Compound, Symmetry, System, Method, Remark, Result
K3NbSe2Te2, Fmm2, "(110) surface, 8.1 Å film", HSE06, -, VBM depth below vacuum 5.7 eV
Cd3ZnS4, P-4m2, "In substituting for Cd (site 2 of 2), 1 in 12", PBEsol, -, substitution energy 0.9 eV
PbPdF4, I4/mcm, "Cu substituting for Pd, 1 in 4", PBEsol, -, net spin magnetization integrated over the cell 1 μ_B; maximum site-projected spin moment 0.682 μ_B
Ga4NPAs2, "P-4m2, No. 115", "neutral N-on-P antisite, 32-atom cell, from the pure elements", HSE06, -, formation energy 1.3 eV
ordered K2PdTe1.5Se0.5, "Cm, No. 8", -, r²SCANh, doubtful: it includes the strain energy of another functional's geometry, ΔH_mix relative to K2PdSe2 (Cmc21) and K2PdTe2 (Cmc21) 10.68 meV atom⁻¹
NbVW2, "F-43m, No. 216", "Pb substituting for vanadium, 1 in 8", r²SCAN-L, -, DOS within ~0.4 eV of EF 0.803 states/eV per atom
Mg2Ga5, "I4/mmm, No. 139", -, r2SCAN, -, DOS within ~0.4 eV of EF 0.228 states/eV per atom
Ag2SiSeTe2, "Cmc2_1, No. 36", -, r2SCAN, -, calculated VBM–CBM gap 0.6 eV
Mg3In2SnO8, "Cm, No. 8", "neutral O-site vacancy (site 6 of 8), 28-atom cell, from the pure elements", r2SCAN, -, formation energy 4.0 eV
Sr2PdAg, "P2_1/m, No. 11", "(010) facet, 9.2 Å film", r2SCAN, -, workfunction 2.6 eV
wurtzite-stannite copper zinc germanium sulfide, "Pmn2_1, No. 31", "Pb substituting for Cu, 1 in 8", HSE06, "doubtful: a missing or small moment may come from starting with too little spin, or none", substitution energy 2.4 eV
Al6P5As, "C222, No. 21", -, HSE06, -, calculated largest gap near EF 2.146 eV; calculated energy of the lowest unoccupied state relative to the highest occupied state 2.146 eV